formula  functional  remark  result
ZnₓCd₁₋ₓSe (x = 0.125)/Cd₀.₃₇₅Mg₀.₆₂₅S₀.₁₂₅Se₀.₈₇₅ heterojunction (substrate: Zn₀.₂₅Cd₀.₇₅Se(001))  HSE06 + SOC  -  conduction band step from Zn₀.₁₂₅Cd₀.₈₇₅Se to Cd₀.₃₇₅Mg₀.₆₂₅S₀.₁₂₅Se₀.₈₇₅ 0.646 eV; valence band step from Cd₀.₃₇₅Mg₀.₆₂₅S₀.₁₂₅Se₀.₈₇₅ to Zn₀.₁₂₅Cd₀.₈₇₅Se 0.533 eV; computed band gap E_g of Zn₀.₁₂₅Cd₀.₈₇₅Se 1.44 eV; computed band gap E_g of Cd₀.₃₇₅Mg₀.₆₂₅S₀.₁₂₅Se₀.₈₇₅ 2.62 eV
Al₀.₃₁₂₅Ga₀.₆₈₇₅As₀.₁₈₇₅Sb₀.₈₁₂₅/GaAs₁₋ₓSbₓ (x = 0.625) heterojunction (substrate: InAs(001))  HSE06 + SOC  -  conduction band step from Al₀.₃₁₂₅Ga₀.₆₈₇₅As₀.₁₈₇₅Sb₀.₈₁₂₅ to GaAs₀.₃₇₅Sb₀.₆₂₅ -0.422 eV; valence band step from GaAs₀.₃₇₅Sb₀.₆₂₅ to Al₀.₃₁₂₅Ga₀.₆₈₇₅As₀.₁₈₇₅Sb₀.₈₁₂₅ -0.119 eV; computed band gap E_g of Al₀.₃₁₂₅Ga₀.₆₈₇₅As₀.₁₈₇₅Sb₀.₈₁₂₅ 0.852 eV; computed band gap E_g of GaAs₀.₃₇₅Sb₀.₆₂₅ 0.310 eV
In₀.₁₈₇₅Al₀.₈₁₂₅As₀.₀₆₂₅P₀.₉₃₇₅/In₀.₅₆₂₅Al₀.₃₇₅Ga₀.₀₆₂₅P heterojunction (substrate: In₀.₁₈₇₅Al₀.₈₁₂₅As₀.₀₆₂₅P₀.₉₃₇₅(001))  HSE06 + SOC  -  conduction band step from In₀.₁₈₇₅Al₀.₈₁₂₅As₀.₀₆₂₅P₀.₉₃₇₅ to In₀.₅₆₂₅Al₀.₃₇₅Ga₀.₀₆₂₅P 0.204 eV; valence band step from In₀.₅₆₂₅Al₀.₃₇₅Ga₀.₀₆₂₅P to In₀.₁₈₇₅Al₀.₈₁₂₅As₀.₀₆₂₅P₀.₉₃₇₅ -0.293 eV; computed band gap E_g of In₀.₁₈₇₅Al₀.₈₁₂₅As₀.₀₆₂₅P₀.₉₃₇₅ 2.16 eV; computed band gap E_g of In₀.₅₆₂₅Al₀.₃₇₅Ga₀.₀₆₂₅P 2.07 eV
GaN/In₀.₀₆₂₅Al₀.₃₁₂₅Ga₀.₆₂₅N heterojunction (substrate: GaN(101̄0))  HSE06 + SOC  -  conduction band step from GaN to In₀.₀₆₂₅Al₀.₃₁₂₅Ga₀.₆₂₅N 0.144 eV; computed band gap E_g of GaN 3.22 eV; computed band gap E_g of In₀.₀₆₂₅Al₀.₃₁₂₅Ga₀.₆₂₅N 3.43 eV
ZnSe/Zn0.75Mg0.25Se on GaAs(001)  HSE06 + SOC  -  conduction band step from ZnSe to Zn₀.₇₅Mg₀.₂₅Se 0.0381 eV; valence band step from Zn₀.₇₅Mg₀.₂₅Se to ZnSe 0.187 eV; computed band gap E_g of ZnSe 2.32 eV; computed band gap E_g of Zn₀.₇₅Mg₀.₂₅Se 2.54 eV
Al₀.₇₅Ga₀.₂₅As₀.₉₃₇₅Sb₀.₀₆₂₅/GaAs₁₋ₓSbₓ (x = 0.125) heterojunction (substrate: InP(001))  HSE06 + SOC  -  conduction band step from Al₀.₇₅Ga₀.₂₅As₀.₉₃₇₅Sb₀.₀₆₂₅ to GaAs₀.₈₇₅Sb₀.₁₂₅ -0.528 eV; valence band step from GaAs₀.₈₇₅Sb₀.₁₂₅ to Al₀.₇₅Ga₀.₂₅As₀.₉₃₇₅Sb₀.₀₆₂₅ -0.457 eV; computed band gap E_g of Al₀.₇₅Ga₀.₂₅As₀.₉₃₇₅Sb₀.₀₆₂₅ 1.55 eV; computed band gap E_g of GaAs₀.₈₇₅Sb₀.₁₂₅ 0.569 eV
Ge₁₋ₓSnₓ (x = 0.09375)/Ge heterojunction (substrate: Ge₀.₉₀₆₂₅Sn₀.₀₉₃₇₅(001))  HSE06 + SOC  -  conduction band step from Ge₀.₉₀₆₂₅Sn₀.₀₉₃₇₅ to Ge 0.117 eV; valence band step from Ge to Ge₀.₉₀₆₂₅Sn₀.₀₉₃₇₅ 0.0255 eV; computed band gap E_g of Ge₀.₉₀₆₂₅Sn₀.₀₉₃₇₅ 0.363 eV; computed band gap E_g of Ge 0.506 eV
InAs₁₋ₓSbₓ (x = 0.5625)/InₓGa₁₋ₓSb (x = 0.6875) heterojunction (substrate: In₀.₆₈₇₅Ga₀.₃₁₂₅Sb(001))  HSE06 + SOC  a layer has next to no gap  conduction band step from InAs₀.₄₃₇₅Sb₀.₅₆₂₅ to In₀.₆₈₇₅Ga₀.₃₁₂₅Sb 0.323 eV; valence band step from In₀.₆₈₇₅Ga₀.₃₁₂₅Sb to InAs₀.₄₃₇₅Sb₀.₅₆₂₅ -0.163 eV; computed band gap E_g of InAs₀.₄₃₇₅Sb₀.₅₆₂₅ -0.0634 eV; computed band gap E_g of In₀.₆₈₇₅Ga₀.₃₁₂₅Sb 0.0965 eV
In0.8125Ga0.1875As/In0.5625Al0.4375As on InP(001)  HSE06 + SOC  -  conduction band step from In₀.₈₁₂₅Ga₀.₁₈₇₅As to In₀.₅₆₂₅Al₀.₄₃₇₅As 0.558 eV; valence band step from In₀.₅₆₂₅Al₀.₄₃₇₅As to In₀.₈₁₂₅Ga₀.₁₈₇₅As 0.313 eV; computed band gap E_g of In₀.₈₁₂₅Ga₀.₁₈₇₅As 0.421 eV; computed band gap E_g of In₀.₅₆₂₅Al₀.₄₃₇₅As 1.29 eV
AlAs₁₋ₓSbₓ (x = 0.9375)/InP₁₋ₓSbₓ (x = 0.5) heterojunction (substrate: Al₀.₀₆₂₅Ga₀.₉₃₇₅Sb(001))  HSE06 + SOC  -  conduction band step from AlAs₀.₀₆₂₅Sb₀.₉₃₇₅ to InP₀.₅Sb₀.₅ -0.898 eV; valence band step from InP₀.₅Sb₀.₅ to AlAs₀.₀₆₂₅Sb₀.₉₃₇₅ -0.130 eV; computed band gap E_g of AlAs₀.₀₆₂₅Sb₀.₉₃₇₅ 1.51 eV; computed band gap E_g of InP₀.₅Sb₀.₅ 0.480 eV
GaAs/Al0.375Ga0.625As0.875P0.125 on GaAs(001)  HSE06 + SOC  -  conduction band step from GaAs to Al₀.₃₇₅Ga₀.₆₂₅As₀.₈₇₅P₀.₁₂₅ 0.342 eV; valence band step from Al₀.₃₇₅Ga₀.₆₂₅As₀.₈₇₅P₀.₁₂₅ to GaAs 0.258 eV; computed band gap E_g of GaAs 1.30 eV; computed band gap E_g of Al₀.₃₇₅Ga₀.₆₂₅As₀.₈₇₅P₀.₁₂₅ 1.90 eV
In0.375Ga0.625As0.5625P0.4375/In0.5625Ga0.4375P on GaAs(110)  HSE06 + SOC  -  conduction band step from In₀.₃₇₅Ga₀.₆₂₅As₀.₅₆₂₅P₀.₄₃₇₅ to In₀.₅₆₂₅Ga₀.₄₃₇₅P 0.183 eV; valence band step from In₀.₅₆₂₅Ga₀.₄₃₇₅P to In₀.₃₇₅Ga₀.₆₂₅As₀.₅₆₂₅P₀.₄₃₇₅ 0.339 eV; computed band gap E_g of In₀.₃₇₅Ga₀.₆₂₅As₀.₅₆₂₅P₀.₄₃₇₅ 1.33 eV; computed band gap E_g of In₀.₅₆₂₅Ga₀.₄₃₇₅P 1.85 eV
GaAs₁₋ₓPₓ (x = 0.25)/Al₀.₁₈₇₅Ga₀.₈₁₂₅As₀.₈₁₂₅P₀.₁₈₇₅ heterojunction (substrate: GaAs(001))  HSE06 + SOC  -  conduction band step from GaAs₀.₇₅P₀.₂₅ to Al₀.₁₈₇₅Ga₀.₈₁₂₅As₀.₈₁₂₅P₀.₁₈₇₅ 0.0802 eV; valence band step from Al₀.₁₈₇₅Ga₀.₈₁₂₅As₀.₈₁₂₅P₀.₁₈₇₅ to GaAs₀.₇₅P₀.₂₅ 0.0976 eV; computed band gap E_g of GaAs₀.₇₅P₀.₂₅ 1.51 eV; computed band gap E_g of Al₀.₁₈₇₅Ga₀.₈₁₂₅As₀.₈₁₂₅P₀.₁₈₇₅ 1.68 eV
Ge/MgS heterojunction (substrate: GaAs(110))  HSE06 + SOC  this method failed a lab check: barrier for electrons  conduction band step from Ge to MgS 0.505 eV
GaSb/GaAs₁₋ₓSbₓ (x = 0.6875) heterojunction (substrate: GaSb(001))  HSE06 + SOC  -  conduction band step from GaSb to GaAs₀.₃₁₂₅Sb₀.₆₈₇₅ -0.321 eV; valence band step from GaAs₀.₃₁₂₅Sb₀.₆₈₇₅ to GaSb 0.0327 eV; computed band gap E_g of GaSb 0.589 eV; computed band gap E_g of GaAs₀.₃₁₂₅Sb₀.₆₈₇₅ 0.300 eV
Si₁₋ₓGeₓ (x = 0.25)/Si₁₋ₓGeₓ (x = 0.84375) heterojunction (substrate: Si₀.₇₅Ge₀.₂₅(110))  HSE06 + SOC  -  conduction band step from Si₀.₇₅Ge₀.₂₅ to Si₀.₁₅₆₂₅Ge₀.₈₄₃₇₅ 0.179 eV; valence band step from Si₀.₁₅₆₂₅Ge₀.₈₄₃₇₅ to Si₀.₇₅Ge₀.₂₅ -0.633 eV; computed band gap E_g of Si₀.₇₅Ge₀.₂₅ 1.04 eV; computed band gap E_g of Si₀.₁₅₆₂₅Ge₀.₈₄₃₇₅ 0.581 eV
Al₀.₃₁₂₅Ga₀.₆₈₇₅P₀.₈₁₂₅Sb₀.₁₈₇₅/AlAs₁₋ₓPₓ (x = 0.5) heterojunction (substrate: GaP(001))  HSE06 + SOC  -  conduction band step from Al₀.₃₁₂₅Ga₀.₆₈₇₅P₀.₈₁₂₅Sb₀.₁₈₇₅ to AlAs₀.₅P₀.₅ -0.309 eV; valence band step from AlAs₀.₅P₀.₅ to Al₀.₃₁₂₅Ga₀.₆₈₇₅P₀.₈₁₂₅Sb₀.₁₈₇₅ 0.705 eV; computed band gap E_g of Al₀.₃₁₂₅Ga₀.₆₈₇₅P₀.₈₁₂₅Sb₀.₁₈₇₅ 1.46 eV; computed band gap E_g of AlAs₀.₅P₀.₅ 1.85 eV
AlₓGa₁₋ₓN (x = 0.875)/AlₓGa₁₋ₓN (x = 0.25) heterojunction (substrate: AlN(0001))  HSE06 + SOC  -  conduction band step from Al₀.₈₇₅Ga₀.₁₂₅N to Al₀.₂₅Ga₀.₇₅N -0.872 eV; computed band gap E_g of Al₀.₈₇₅Ga₀.₁₂₅N 5.33 eV; computed band gap E_g of Al₀.₂₅Ga₀.₇₅N 3.86 eV
CdS₁₋ₓSeₓ (x = 0.125)/Zn₀.₄₃₇₅Cd₀.₅₆₂₅S₀.₆₈₇₅Te₀.₃₁₂₅ heterojunction (substrate: InP(001))  HSE06 + SOC  -  conduction band step from CdS₀.₈₇₅Se₀.₁₂₅ to Zn₀.₄₃₇₅Cd₀.₅₆₂₅S₀.₆₈₇₅Te₀.₃₁₂₅ 0.348 eV; computed band gap E_g of CdS₀.₈₇₅Se₀.₁₂₅ 1.96 eV
ZnₓCd₁₋ₓS (x = 0.375)/Ge heterojunction (substrate: Ge(110))  HSE06 + SOC  this method failed a lab check: barrier for electrons  conduction band step from Zn₀.₃₇₅Cd₀.₆₂₅S to Ge 0.281 eV
InₓGa₁₋ₓAs (x = 0.5625)/In₀.₅₆₂₅Al₀.₄₃₇₅As₀.₆₂₅P₀.₃₇₅ heterojunction (substrate: AlP₀.₃₁₂₅Sb₀.₆₈₇₅(001))  HSE06 + SOC  -  conduction band step from In₀.₅₆₂₅Ga₀.₄₃₇₅As to In₀.₅₆₂₅Al₀.₄₃₇₅As₀.₆₂₅P₀.₃₇₅ 0.624 eV; valence band step from In₀.₅₆₂₅Al₀.₄₃₇₅As₀.₆₂₅P₀.₃₇₅ to In₀.₅₆₂₅Ga₀.₄₃₇₅As 0.324 eV; computed band gap E_g of In₀.₅₆₂₅Ga₀.₄₃₇₅As 0.508 eV; computed band gap E_g of In₀.₅₆₂₅Al₀.₄₃₇₅As₀.₆₂₅P₀.₃₇₅ 1.46 eV
Si0.375Ge0.625/Ge on Si0.25Ge0.75(110)  HSE06 + SOC  -  conduction band step from Si₀.₃₇₅Ge₀.₆₂₅ to Ge 0.0312 eV; valence band step from Ge to Si₀.₃₇₅Ge₀.₆₂₅ -0.347 eV; computed band gap E_g of Si₀.₃₇₅Ge₀.₆₂₅ 0.962 eV; computed band gap E_g of Ge 0.646 eV
InP/In₀.₅Al₀.₃₁₂₅Ga₀.₁₈₇₅As heterojunction (substrate: InP(110))  HSE06 + SOC  -  conduction band step from InP to In₀.₅Al₀.₃₁₂₅Ga₀.₁₈₇₅As -0.00310 eV; valence band step from In₀.₅Al₀.₃₁₂₅Ga₀.₁₈₇₅As to InP -0.276 eV; computed band gap E_g of InP 1.38 eV; computed band gap E_g of In₀.₅Al₀.₃₁₂₅Ga₀.₁₈₇₅As 1.11 eV
CdₓMg₁₋ₓSe (x = 0.3125)/Hg₀.₅₆₂₅Zn₀.₂₅Mg₀.₁₈₇₅S heterojunction (substrate: MgS₀.₃₁₂₅Se₀.₆₈₇₅(001))  HSE06 + SOC  -  conduction band step from Cd₀.₃₁₂₅Mg₀.₆₈₇₅Se to Hg₀.₅₆₂₅Zn₀.₂₅Mg₀.₁₈₇₅S -1.02 eV; valence band step from Hg₀.₅₆₂₅Zn₀.₂₅Mg₀.₁₈₇₅S to Cd₀.₃₁₂₅Mg₀.₆₈₇₅Se -0.187 eV; computed band gap E_g of Cd₀.₃₁₂₅Mg₀.₆₈₇₅Se 2.69 eV; computed band gap E_g of Hg₀.₅₆₂₅Zn₀.₂₅Mg₀.₁₈₇₅S 1.48 eV
ZnSe/Hg₀.₆₂₅Cd₀.₃₁₂₅Mg₀.₀₆₂₅S heterojunction (substrate: ZnSe(001))  HSE06 + SOC  -  conduction band step from ZnSe to Hg₀.₆₂₅Cd₀.₃₁₂₅Mg₀.₀₆₂₅S -1.44 eV; valence band step from Hg₀.₆₂₅Cd₀.₃₁₂₅Mg₀.₀₆₂₅S to ZnSe 0.0792 eV; computed band gap E_g of ZnSe 2.32 eV; computed band gap E_g of Hg₀.₆₂₅Cd₀.₃₁₂₅Mg₀.₀₆₂₅S 0.963 eV
ZnO/Mg₀.₃₇₅Cd₀.₁₈₇₅Zn₀.₄₃₇₅O heterojunction (substrate: ZnO(101̄0))  HSE06 + SOC  -  conduction band step from ZnO to Mg₀.₃₇₅Cd₀.₁₈₇₅Zn₀.₄₃₇₅O 0.0508 eV; computed band gap E_g of ZnO 2.47 eV; computed band gap E_g of Mg₀.₃₇₅Cd₀.₁₈₇₅Zn₀.₄₃₇₅O 2.71 eV
KNbO₃/SrTiO₃ heterojunction (substrate: SrTiO₃(001))  a dielectric-dependent hybrid + SOC  this method failed a lab check: barrier for electrons  conduction band step from KNbO₃ to SrTiO₃ 0.708 eV
BaTiO3/PbTiO3 on SrTiO3(001)  a dielectric-dependent hybrid + SOC  this method failed a lab check: barrier for electrons  conduction band step from BaTiO₃ to PbTiO₃ 0.0928 eV
SrHfO₃/KNbₓSb₁₋ₓO₃ (x = 0.5) heterojunction (substrate: KNbO₃(001))  a dielectric-dependent hybrid + SOC  this method failed a lab check: barrier for electrons  conduction band step from SrHfO₃ to KNb₀.₅Sb₀.₅O₃ -1.93 eV
β-Al0.25Ga1.75O3/β-Al1.5Ga0.5O3 on β-Al0.5Ga1.5O3(001)  a dielectric-dependent hybrid + SOC  -  conduction band step from β-Al₀.₂₅Ga₁.₇₅O₃ to β-Al₁.₅Ga₀.₅O₃ 1.13 eV; computed band gap E_g of β-Al₀.₂₅Ga₁.₇₅O₃ 5.35 eV; computed band gap E_g of β-Al₁.₅Ga₀.₅O₃ 6.75 eV
InₓGa₁₋ₓP (x = 0.5)/In₀.₅Al₀.₅As₀.₆₂₅P₀.₃₇₅ heterojunction (substrate: GaAs(001))  HSE06 + SOC  -  conduction band step from In₀.₅Ga₀.₅P to In₀.₅Al₀.₅As₀.₆₂₅P₀.₃₇₅ 0.0942 eV; valence band step from In₀.₅Al₀.₅As₀.₆₂₅P₀.₃₇₅ to In₀.₅Ga₀.₅P -0.166 eV; computed band gap E_g of In₀.₅Ga₀.₅P 1.94 eV; computed band gap E_g of In₀.₅Al₀.₅As₀.₆₂₅P₀.₃₇₅ 1.87 eV
InₓGa₁₋ₓP (x = 0.75)/InₓAl₁₋ₓAs (x = 0.625) heterojunction (substrate: InP(110))  HSE06 + SOC  -  conduction band step from In₀.₇₅Ga₀.₂₅P to In₀.₆₂₅Al₀.₃₇₅As 0.124 eV; valence band step from In₀.₆₂₅Al₀.₃₇₅As to In₀.₇₅Ga₀.₂₅P -0.224 eV; computed band gap E_g of In₀.₇₅Ga₀.₂₅P 1.26 eV; computed band gap E_g of In₀.₆₂₅Al₀.₃₇₅As 1.16 eV